Compound, Symmetry, Case, Functional, Result
Y3Ag2Zn9, Immm, "(011) surface, ending in Zn over Zn and YAgZn and, on the other side, ending in Zn over YAgZn", DFT (r2SCAN), avg. surface energy γ_s 1.26 J m-2; mean tensile surface stress τ (in-plane average) 0.6 N/m
YNi5, P6/mmm, "(10-11) surface, ending in half a plane of Ni over Ni and Ni and, on the other side, ending in half a plane of Ni over YNi2", DFT (r2SCAN), avg. surface energy γ_s 2.18 J m-2; mean tensile surface stress τ (in-plane average) 1.5 N/m
tetragonal SrPdSn3(101) surface, No. 107, "terminated by half a layer of Sr, with Sn and Pd beneath and, on the other side, terminated by half a layer of Sr, with Sn and Sn beneath", DFT (r2SCAN), avg. surface energy γ_s 0.67 J m-2; mean tensile surface stress τ (in-plane average) 1.0 N/m
orthorhombic Y7Pt2Se2(011) surface, No. 44, "Y-terminated, with Y and Se beneath", DFT (r2SCAN), avg. surface energy γ_s 0.79 J m-2; mean tensile surface stress τ (in-plane average) 1.5 N/m
rhombohedral Bi8Se3(0001) surface, No. 166, "Se-terminated, with Bi beneath and, on the other side, Bi-terminated, with Bi, Bi, Bi and Bi beneath", r2SCAN+rVV10, avg. surface energy γ_s 0.25 J m-2; mean tensile surface stress τ (in-plane average) 0.7 N/m
BaSrAuAs, F-43m, "(331) surface, ending in half a plane of Au over Ba and, on the other side, ending in half a plane of Au over Sr", r2SCAN+rVV10, avg. surface energy γ_s 0.72 J m-2; mean tensile surface stress τ (in-plane average) 1.0 N/m
triclinic Ag5AsSe4(01-1) surface, No. 1, "Ag-terminated, with Se beneath and, on the other side, Se-terminated, with As beneath", r2SCAN+rVV10, avg. surface energy γ_s 0.56 J m-2; mean tensile surface stress τ (in-plane average) -0.2 N/m
tetragonal SrAu4Cd2(110) surface, No. 139, "SrAu2-terminated, with Au beneath and, on the other side, Au-terminated, with 2 Cd beneath", DFT (r2SCAN), avg. surface energy γ_s 0.76 J m-2; mean tensile surface stress τ (in-plane average) 1.5 N/m
Y5Ni2Bi, I4/mcm, "(101) surface, ending in Y over Y and Ni and, on the other side, ending in Y over Ni", DFT (r2SCAN), avg. surface energy γ_s 1.07 J m-2; mean tensile surface stress τ (in-plane average) 0.6 N/m
tetragonal YRu2Si2(001) surface, No. 139, "Si-terminated, with 2 Ru beneath and, on the other side, Y-terminated, with Si beneath", DFT (r2SCAN), avg. surface energy γ_s 1.69 J m-2; mean tensile surface stress τ (in-plane average) 0.0 N/m
tetragonal TbMgSn(110) surface, No. 139, "Mg-terminated, with TbSn beneath and, on the other side, TbSn-terminated, with Mg beneath", DFT (r2SCAN), avg. surface energy γ_s 1.01 J m-2; mean tensile surface stress τ (in-plane average) 0.6 N/m
cubic Cs9Tl4O3(110) surface, No. 197, "Cs-terminated, with Cs, O (out of CsO) and 2 Cs beneath and, on the other side, terminated by Cs (out of CsO), with Tl, Cs, TlO and Cs2Tl4 beneath", DFT (r2SCAN), avg. surface energy γ_s 0.20 J m-2; mean tensile surface stress τ (in-plane average) 0.1 N/m
tetragonal SrMg4Ag2(110) surface, No. 136, "terminated by 2 Mg, with Mg2Ag beneath and, on the other side, Sr2Ag2-terminated, with 2 Mg beneath", DFT (r2SCAN), avg. surface energy γ_s 0.82 J m-2; mean tensile surface stress τ (in-plane average) 0.3 N/m
tetragonal LaY4In5(100) surface, No. 123, "LaY4-terminated, with 5 In beneath and, on the other side, terminated by 5 In, with LaY4 beneath", DFT (r2SCAN), avg. surface energy γ_s 1.21 J m-2; mean tensile surface stress τ (in-plane average) 0.9 N/m
SrCaTi2O6, Pmc21, "(100) surface, ending in SrO over O and, on the other side, ending in O over Ti", DFT (r2SCAN), avg. surface energy γ_s 1.23 J m-2; offset of occupied surface levels above the VB edge 0.86 eV; unoccupied surface-state depth (E_c − E_ss) 0.24 eV; mean tensile surface stress τ (in-plane average) 2.1 N/m
hexagonal La2Cu2GeSi(10-10) surface, No. 187, "CuGe-terminated, with CuSi beneath and, on the other side, terminated by 2 La, with CuSi beneath", DFT (r2SCAN), avg. surface energy γ_s 1.64 J m-2; mean tensile surface stress τ (in-plane average) 1.0 N/m
EuPt2, Fd-3m, "(100) surface, ending in 2 Pt over Eu and, on the other side, ending in Eu over 2 Pt", DFT (r2SCAN), avg. surface energy γ_s 1.46 J m-2; mean tensile surface stress τ (in-plane average) 1.8 N/m
Er5Au2Bi, I4/mcm, "(101) surface, ending in Er over Er and Er and, on the other side, ending in Au over Er", DFT (r2SCAN), avg. surface energy γ_s 1.25 J m-2; mean tensile surface stress τ (in-plane average) 0.6 N/m
TbCo2In, Pmma, "(100) surface, ending in TbCoIn over Co and, on the other side, ending in Co over TbCoIn", DFT (r2SCAN), avg. surface energy γ_s 1.48 J m-2; mean tensile surface stress τ (in-plane average) 2.1 N/m
tetragonal Sc2ZrCu(001) surface, No. 123, "Sc-terminated, with Cu beneath and, on the other side, Zr-terminated, with Sc beneath", DFT (r2SCAN), avg. surface energy γ_s 1.50 J m-2; mean tensile surface stress τ (in-plane average) 1.0 N/m
defect chalcopyrite cadmium gallium selenide(112) surface, -, "terminated by 1.5 Se (out of 2 Se), with CdGa2 beneath and, on the other side, Se-terminated, with 0.5 Se (out of 2 Se) and Se beneath", r2SCAN+rVV10, avg. surface energy γ_s 0.76 J m-2; offset of occupied surface levels above the VB edge 0.55 eV; mean tensile surface stress τ (in-plane average) 0.6 N/m
Sr2AgZn7, P-4m2, "(001) surface, ending in Zn over 2 Zn and, on the other side, ending in Sr over Zn and AgZn", DFT (r2SCAN), avg. surface energy γ_s 1.00 J m-2; mean tensile surface stress τ (in-plane average) -0.3 N/m
orthorhombic BaCa14Mg(100) surface, No. 38, "BaCa2Mg-terminated, with Ca beneath and, on the other side, Ca-terminated, with 2 Ca, Ca and 4 Ca beneath", DFT (r2SCAN), avg. surface energy γ_s 0.42 J m-2; mean tensile surface stress τ (in-plane average) 0.1 N/m
hexagonal Sc3Ni2Zn3(11-21) surface, No. 189, "Zn-terminated, with 2 Ni beneath and, on the other side, Sc-terminated, with 2 Zn beneath", DFT (r2SCAN), avg. surface energy γ_s 1.38 J m-2; mean tensile surface stress τ (in-plane average) 0.3 N/m